DFT results

DFT (PBEsol) gives Cd1 Mg1 Te2 in Pmc2₁, #26 a volume of 33.8 Å³ per atom.
r2SCAN meta-GGA gives Ge2 N4 Si1 in Fd3̄m, #227 (biaxial ε_∥ = +3%, (111) plane) a volume of 9.8 Å³ per atom.
r2SCAN meta-GGA gives Cu3Au-type Mn₃Ge (biaxial ε_∥ = +1%, (001) plane) a volume of 13.7 Å³ per atom.
r2SCAN meta-GGA gives Ag1 Co1 In1 Pd1 in Pmmm, #47 a volume of 16.1 Å³ per atom.